Calculated properties

- Cu (copper) (Fm-3m, no. 225), C-F pair (interstitial C and F on Cu's site), 108-site supercell: RPBE on rescaled r²SCAN geometries (remark: not checked against measurements; only an order of magnitude, with no vibrational entropy) log₁₀ K<sub>eq</sub> for the pairing reaction X + Y ⇌ XY at 100 °C (dilute limit, concentrations normalized per host atom) 2.6, log₁₀ K<sub>eq</sub> for the pairing reaction X + Y ⇌ XY at 400 °C (dilute limit, concentrations normalized per host atom) 1.5
- Al (aluminum) (Fm-3m, no. 225), Cu-F pair (Cu on Al's site and F off-centre on a vacant Al site), 108-site supercell: DFT (r2SCAN) (remark: not checked against measurements; may include binding to the vacancy beside F; may not be converged with the k-mesh; only an order of magnitude, with no vibrational entropy) log₁₀ K<sub>eq</sub> for the pairing reaction X + Y ⇌ XY at 100 °C (dilute limit, concentrations normalized per host atom) 2.2, log₁₀ K<sub>eq</sub> for the pairing reaction X + Y ⇌ XY at 400 °C (dilute limit, concentrations normalized per host atom) 1.7